rhombohedral ZnInGaO4 (R3m, No. 160), Li on the In site (Li_In), ordered structure, -2 charge state by DFT-PBEsol => distance between Li and its 3 nearest O neighbours 2.23 Å, distance from Li to each of its 4th through 6th closest O neighbors 2.27 Å